* ordered Mn2Ga0.5Al0.5 (space group Cmmm): r²SCAN (remark: doubtful: a missing or small moment may come from starting with too little spin, or none) energy of formation 0.09 eV/atom